formula	space group	method	magnetic moment [μB per atom]
MnCoGe4	I4/m	r²SCAN	0.15